{"compound": "orthorhombic CoHfSi₃", "space_group": "Cmmm, No. 65", "method": "PBEsol", "B0 [GPa]": 168}
{"compound": "(0001) rhombohedral Zn₄CuAu₂ surface", "space_group": "R3̄m, No. 166", "system": "6.8 Å slab", "method": "BLYP", "remark": "doubtful", "mean density of states in a window of roughly ±0.2 eV centred on EF [states/eV per atom]": 0.328}
{"compound": "(100) tetragonal Zn₂Pd₂Ca surface", "space_group": "I4/mmm, No. 139", "system": "4.1 Å slab", "method": "r2SCAN", "work function φ [eV]": 3.9}
{"compound": "monoclinic Sn₃Ge₂Si₇", "space_group": "Cm, No. 8", "system": "Al substituting for Sn (next to 3 Si and 1 Sn), 16.7% Al substitution", "method": "r2SCAN", "mean density of states in a window of roughly ±0.4 eV centred on EF [states/eV per atom]": 0.108}
{"compound": "CaMg2P2O8", "space_group": "P-3", "system": "(10-11) surface, 7.7 Å film", "method": "HSE06", "CBM depth below vacuum [eV]": 1.6}
{"compound": "cubic FeRuBa₂O₆", "space_group": "Fm3̄m, No. 225", "method": "PBEsol", "remark": "not the ground state", "cell length a [Å]": 7.937}
{"compound": "Pd3Pt9Al4", "space_group": "Amm2", "method": "r2SCAN", "reflectivity R(λ = 589 nm) [%]": 60.27, "refractive index at 589 nm": 3.773, "imaginary refractive index (589 nm)": 3.899, "refractive index at 193 nm": 1.768, "imaginary refractive index (193 nm)": 1.659}
{"compound": "monoclinic Zn₈Mg₃Ca", "space_group": "Cm, No. 8", "system": "neutral Mg monovacancy (next to 4 Mg and 12 Zn), cell size N_atoms = 36", "method": "r2SCAN", "mean density of states in a window of roughly ±0.4 eV centred on EF [states/eV per atom]": 0.294}